Simulation summary

DFT-r2SCAN predicts that Al5Rh6Zn (space group #65) has an unscreened Drude plasma frequency ħω_p of 4.65 eV, a minimum Drude plasma frequency over polarization directions of 4.55 eV, a ħω of the lowest plasmon of 19.67 eV, a percentage of solar radiation absorbed by an opaque slab of 47 %, a VLT (10 nm film) of 28 % and a hyperbolic bandwidth of 0.00 eV. DFT-r2SCAN predicts that Hf3Rh4Zn (space group #123) has a principal component of the electric field gradient at the rhodium site of 4.03 ×10²¹ V/m², an electric field gradient asymmetry η at the rhodium nucleus of 0.15, a principal component of the electric field gradient at the zinc site of 0.49 ×10²¹ V/m², an electric field gradient asymmetry η at the zinc nucleus of 0.00, an absolute value of eQV_zz/h at the zinc nucleus of 1.43 MHz and a highest Zn NQR frequency of 0.430 MHz. DFT-r2SCAN gives FeSiZr (space group #129) a density of electronic states at εF of 0.47 per eV per atom. r2SCAN+rVV10 gives ZnAu2(CN)8·8H2O (space group #2) an elastic constant C11 of 20.6 GPa, an elastic constant C12 of 12.9 GPa, an elastic constant C13 of 16.8 GPa, an elastic constant C22 of 25.0 GPa, an elastic constant C23 of 18.5 GPa and an elastic constant C33 of 64.9 GPa. DFT-r2SCAN predicts that F6PtRh (space group #2) has a shear modulus G of 26.4 GPa, a Young's modulus of elasticity of 68.7 GPa, a ν of 0.30, a mass density of 6.88 g/cm3, a bulk modulus of elasticity of 55.3 GPa and a universal anisotropy of 3.4. DFT-r2SCAN gives AuH3Ti3 (space group #223) a number of electrons in occupied 3d states per Ti atom of 3.0, a mean energy of the filled titanium 3d states measured from the Fermi level of -2.08 eV, a number of electrons in occupied 5d states per Au atom of 9.5, a mean energy of the filled gold 5d states measured from the Fermi level of -5.02 eV, a number of electrons in occupied 1s states per H atom of 1.2 and a mean energy of the filled hydrogen 1s states measured from the Fermi level of -6.62 eV. DFT-r2SCAN predicts that AgBZr (space group #160) has an ε″ (interband, 3 eV) of 9.0 and an ε″ (interband, 5 eV) of 6.7. DFT-r2SCAN predicts that NbCoRu2 (space group P4/mmm) has a small-sphere absorption in water over the 400–700 nm range of 7.5 μm²/μm³ and a small-sphere absorption in water over the 700–1350 nm range of 3.3 μm²/μm³. r2SCAN+rVV10 gives Bi2Y (space group #140) a number of electrons in occupied 4d states per Y atom of 2.0, a number of electrons in occupied 6s states per Bi atom of 1.7, a mean energy of the filled bismuth 6s states measured from the Fermi level of -10.68 eV, a number of electrons in occupied 6p states per Bi atom of 3.4 and a mean energy of the filled bismuth 6p states measured from the Fermi level of -2.33 eV. DFT-r2SCAN gives Sc6SiZn23 (space group #225) a ΔHf of -0.34 eV per atom. DFT-r2SCAN gives La3Ni6PtRh2 (space group #166) a number of electrons in occupied 4d states per Rh atom of 8.3, a mean energy of the filled rhodium 4d states measured from the Fermi level of -2.58 eV, a number of electrons in occupied 5d states per Pt atom of 8.9 and a mean energy of the filled platinum 5d states measured from the Fermi level of -3.86 eV. DFT-HSE06 gives BiGaPt5 (space group #123) a theoretical band-gap energy of 0.00 eV.